Simulation summary

## cluster of 2 niobium atoms on the ruthenium (0001) surface with a quarter monolayer of oxygen ordered (2×2) in hcp hollow sites, energetically lowest form found, including reactive binding to the surface
r2SCAN+rVV10 results
remark: this method missed its lab check; it reacts with the surface, and a lower structure may well be missing; the slab's magnetism may be an artefact
binding energy per atom against isolated adatoms (positive if bound): 0.95 eV
energy per atom relative to the bulk metal: -1.45 eV
binding energy per atom against free atoms (positive if bound): 8.21 eV

## a 6-atom Fe cluster on bare β-Si3N4(0001), lowest form found, unreacted with the surface
PBEsol results
remark: the same calculation in r2SCAN+rVV10 missed its lab check; its magnetic state differs between methods; the surface is metastable, as it has a lower form; the flat form isn't level
binding energy per atom against isolated adatoms (positive if bound): -0.21 eV
energy per atom relative to the bulk metal: 0.73 eV
binding energy per atom against free atoms (positive if bound): 4.93 eV
energy to split into adsorbed clusters of 4 and 2 atoms: -1.16 eV
energy to split into adsorbed clusters of 3 and 3 atoms: -1.49 eV

## 3-atom Pt cluster on bare C54 TiSi2, (001) face, energetically lowest form found, including reactive binding to the surface
r2SCAN+rVV10 results
remark: this method missed its lab check; may include a change of the surface itself; it reacts with the surface, and a lower structure may well be missing; the thin slab distorts; the surface is metastable, as it has a lower form
binding energy per atom against isolated adatoms (positive if bound): 0.44 eV
energy per atom relative to the bulk metal: -1.20 eV
binding energy per atom against free atoms (positive if bound): 7.31 eV

## 1T-SnS2-monolayer-supported Ag6 cluster, putative global minimum, unreacted with the surface
PBEsol results
remark: the same calculation in r2SCAN+rVV10 missed its lab check
binding energy per atom against isolated adatoms (positive if bound): 0.22 eV
energy to detach one atom as an isolated adatom: 0.37 eV
energy per atom relative to the bulk metal: 0.93 eV
binding energy per atom against free atoms (positive if bound): 2.16 eV
energy to split into adsorbed clusters of 4 and 2 atoms: 1.00 eV
energy to split into adsorbed clusters of 3 and 3 atoms: 0.83 eV